Simulation summary

fcc Rh, B interstitial, in the most stable geometry along its diffusion pathway by PBEsol (remark: this method missed its lab check) -> isotropic principal value of the elastic dipole (positive if it expands the crystal) 15.9 eV
amorphous HfO2 on monolayer MoS2, model's 16 Mo atoms bonded to six S in the monolayer MoS2 in a stack by PBEsol on HSE06+D3(BJ) geometries (remark: atoms' shifts narrowly missed their lab check; one small model of the interface) -> mean initial-state Mo 3d binding-energy shift (relative to the mean line inside the monolayer MoS2) 0.00 eV, lowest initial-state Mo 3d binding-energy shift (relative to the mean line inside the monolayer MoS2) -0.05 eV, highest initial-state Mo 3d binding-energy shift (relative to the mean line inside the monolayer MoS2) 0.07 eV
V_O defect in amorphous InGaZnO₄, simulation cell of 168 atoms, sample ID 7 by HSE06 + transition-state theory with r2SCAN prefactors (remark: a learned potential made the glass; not checked against measurements; corrected for the glass's own relaxation) -> log10 of the defect's diffusivity in cm²/s (at 100 °C, Fermi level at the conduction band minimum, with trapping at charge 0) -20.5, log10 of the defect's diffusivity in cm²/s (at 200 °C, Fermi level at the conduction band minimum, with trapping at charge 0) -16.3, log10 of the defect's diffusivity in cm²/s (at 300 °C, Fermi level at the conduction band minimum, with trapping at charge 0) -13.5, log10 of the defect's diffusivity in cm²/s (at 400 °C, Fermi level at the conduction band minimum, with trapping at charge 0) -11.6
MoN(CO)* dissociation to MoN* + CO* on β-Mo₂N(001) (Mo/N termination) by optB88-vdW//rev-vdW-DF2 (remark: the same calculation in rev-vdW-DF2 missed its lab check; the saddle is mainly another motion than the bond's breaking) -> activation barrier from the adsorbed reactant 0.24 eV
amorphous SiO2 with 4.1 OH per nm², reaction toluidine → C7H8N* + H* (by N-H scission, opening one of the surface's Si-O bonds; toluidine = p-toluidine), 1.45 nm² cell by ωB97M-V//r2SCAN+rVV10 (remark: not checked against measurements; one patch of a glass that a learned potential made; the slab has a lower form) -> reaction energy (from the separated reactants to the adsorbed products) -0.34 eV
amorphous Ga-Zn oxide (Ga:Zn = 2:1), Zn atom (neighbours O at 1.90, 1.94, 1.99 and 2.03 Å; nearest metal Ga at 3.04 Å; 2.77 Å from the defect) at interstitial H (charge 0; as H on metal; nearest metals Zn at 1.7 Å, Zn at 2.8 Å, Ga at 3.2 Å, Ga at 3.3 Å and Ga at 3.4 Å) by HSE06 on r2SCAN geometries (remark: a learned potential made the glass; the isotropic part lacks core polarization; this form is never the stable one in HSE06) -> isotropic ⁶⁷Zn hyperfine coupling -10.9 MHz, principal ⁶⁷Zn hyperfine value (smallest in size) -10.4 MHz, principal ⁶⁷Zn hyperfine value (middle in size) -10.9 MHz, principal ⁶⁷Zn hyperfine value (largest in size) -11.6 MHz
Co (P63/mmc), cleavage through a sheet of Al on Co sites in the (0001) plane, 4.78 Al per nm² or 1 per 4 primitive cells of the plane, neutral cell, cut between atomic planes 1.98 Å apart by PBEsol (remark: not checked against measurements) -> relaxed work of separation (both faces together) 4.65 J/m²
dissociation of surface-bound cyclo[CH(SiI₃)CHCHCHCH] into cyclo[CH(SiI₂)CHCHCHCH]* and I* on CoSi₂(111) terminated by Si by optB88-vdW//rev-vdW-DF2 (remark: not checked against measurements) -> reaction energy (each species adsorbed separately) -0.98 eV
antipolar orthorhombic ZrO₂ (Pbca) with 3.12 cat.% Gd, 3.12 cat.% Ga and charge-compensating oxygen vacancies (1.56% of O sites), no applied stress, one SQS realization with cell contents Zr₃₀GdGaO₆₃ by r²SCAN (remark: not checked against measurements) -> energy relative to the polar Pca21 phase -8.4 meV per formula unit
rhombohedral-stacked bilayer BN (Ab Bc from bottom to top), stacking sequence read from the bottom up, capital letters denote anions by HSE06 on r2SCAN+rVV10 geometries (remark: not checked against measurements; the conduction edge is a shallow state that may depend on the vacuum's width) -> theoretical band gap 5.75 eV
reaction TaCp(CO)4(g) + Si2Cl6(g) + 11/2 H2(g) → TaSi2(s) + 5/2 C2H4(g) + 4 CO(g) + 6 HCl(g) by CCSD(T) with measured sublimation enthalpies and rev-vdW-DF2's formation energy of the solid -> reaction enthalpy at 298 K 4.95 eV
Ta₂N (P3̄1m), Cl interstitial, minimum-energy configuration, Cl uptake from Cl₂ gas by r2SCAN+rVV10 on rescaled r2SCAN geometries (remark: not checked against measurements; the lowest interstitial has a host atom off its site, which may take a high barrier to reach) -> solution energy (without zero-point energy) 5.15 eV, solution energy (with zero-point energy from r2SCAN) 5.20 eV
a free-standing (100) film of 8 cation layers cut from tetragonal (P42/nmc) ZrO2, indexed on a 3.6 × 3.6 × 5.2 Å cell, with 1 × (O replaced by 2 Cl) on each face per 37 Å² cell by r2SCAN on r2SCAN+rVV10 geometries (remark: not checked against measurements) -> surface energy (mean of both faces, relative to the crystal and free HCl and H2O at 0 K) 0.52 J/m², energy relative to the bulk monoclinic (P21/c) phase and free HCl and H2O at 0 K 232.1 meV per cation, energy of the crystal that it was cut from relative to the bulk monoclinic (P21/c) phase 79.8 meV per cation, magnitude of the difference between its faces' vacuum levels 0.02 eV
wurtzite ZnO (P63mc), Li on Zn's site, charge -1, no free-carrier scattering, 1e20 defects/cm³ by r2SCAN + T-matrix and Boltzmann transport (remark: this method missed its lab check on dopants that give free carriers; the defect's scattering is probably a little low; the longest shear waves are probably too slow) -> mean phonon-defect scattering rate (0.5 THz) 0.016 ns⁻¹, mean phonon-defect scattering rate (1 THz) 0.25 ns⁻¹
HfO₂, polar orthorhombic phase (Pca21), (011) film at +2% in-plane biaxial strain, single-domain switching, cross-plane oxygen motion through Pbcm by PBEsol (remark: the same calculation in r2SCAN+rVV10 missed its lab check; real films switch at far lower fields) -> intrinsic coercive field from the path's steepest slope (forward) 16.9 MV/cm, intrinsic coercive field from the path's steepest slope (backward) 16.9 MV/cm
subsurface interstitial H under the stepped Mo(321) surface, the most weakly bound atom of an adsorbed layer of 10.8 H atoms/nm² (6 per cell), with the others left on the surface, most stable site up to 2.15 Å deep by r2SCAN+rVV10 on rescaled rev-vdW-DF2 geometries (remark: the same calculation in rev-vdW-DF2 missed its lab check on pure metals) -> energy relative to H on the surface 1.12 eV
C2/m β-Ga₂O₃ with 4.17% Si-for-Ga substitution (1.6×10²¹ dopants per cm³), ordered array of neutral impurities, 4 nearest-neighbor O, pure host's r2SCAN lattice, local symmetry Cs, spin-orbit coupling neglected by HSE06 on r2SCAN geometries (remark: this method missed its lab check) -> Fermi level above the valence band edge 5.397 eV, rise of the absorption edge 1.272 eV, optical effective mass of the electrons 0.455 m_e, unscreened plasma energy 2.19 eV
dissociative attachment process e + NiHBr → H⁻ + NiBr in the gas phase by ωB97M-V//ωB97X-D3(BJ) (remark: not checked against measurements) -> thermochemical threshold energy at 0 K 1.50 eV
chlorinated α-Al2O3(0001), with 5.1 terminal Cl and 5.1 bridging OH per nm², surface Al atom (bonded to 6 O; 3.6 Å below the surface's top heavy atom; one of 14 alike) by PBEsol ΔSCF on r2SCAN+rVV10 geometries (remark: its lab check passed, but had no case like this; its calibration, in a metal, may not carry over) -> core-level Al 2p3/2 binding energy (from the vacuum level, calibrated to one measured line) 80.70 eV
In-Zn-O in the amorphous phase (In:Zn at. ratio 1:1), Zn atom (bonded to 4 O; 3.73 Å from the defect) at an O vacancy holding two H (charge +2; as one H on metal and a hydroxyl; the missing O was bonded to 3 In and 1 Zn; nearest metals Zn at 1.9 Å, In at 2.2 Å, In at 2.2 Å, In at 2.7 Å and Zn at 3.3 Å) by r²SCAN (remark: not checked against measurements; a learned potential made the glass; the structure isn't a minimum in HSE06; without the cell's charged background, about 0.2 eV higher per unit of positive charge; with the core hole its sign may differ) -> initial-state Zn 1s binding-energy shift (relative to its element's mean in the defect-free film) -0.19 eV, initial-state Zn 1s binding-energy shift (relative to the same atom without the defect) 0.08 eV
dissociation of adsorbed SiBr₃I into SiBr₃* and I* on Si-terminated Mo₃Si(110) by r2SCAN+rVV10//rev-vdW-DF2 (remark: the same calculation in rev-vdW-DF2 missed its lab check; DFT didn't follow the whole path) -> activation barrier from the adsorbed reactant 0.09 eV, energy of the transition state relative to the gas-phase reactant -0.79 eV
BPSG with an atomic ratio B:P:Si = 3:2:14 (modeled as Si₂₈B₆P₄O₇₅), reaction P-O + NH3 → P-NH2 + H-O of one molecule with one P-O bond, at the bond with the lowest TS energy found by rev-vdW-DF2 on r2SCAN+rVV10 geometries (remark: barely checked against measurements; the glass is a bond-switching model; probably about 0.2 eV too low, to judge by coupled cluster on molecules; includes the molecule's move from another atom, where it may react more easily) -> activation barrier (from the molecule's lowest state beside the bond) 1.72 eV
In(CH₃)₃ + N₂H₄ → In(NH₂NH)(CH₃)₂ + CH₄ protolysis transition state in the gas phase, reaction path with 2S+1 = 1 by ωB97X-D3(BJ) -> H-C distance (forming bond) 1.42 Å, H-C Mayer bond order (forming bond) 0.51
Ru (P63/mmc), free-standing 2.99 nm thick (0001) film, 14 atomic layers, with 7.9 O atoms/nm² adsorbed in an ordered layer on the top face, 300 K, current along [1-100] by PBEsol on rescaled r2SCAN geometries (remark: not checked against measurements; a slightly lower magnetic state may exist) -> ballistic conductance per width 51.6 G₀/nm, ballistic conductance per cross-sectional area 1.35 ×10¹⁵ S/m², ratio to the bulk's ballistic conductance per area 0.951, ratio to the bulk's conductivity (at the same constant relaxation time) 0.744, ratio to the clean film's ballistic conductance (along the same crystal direction) 0.911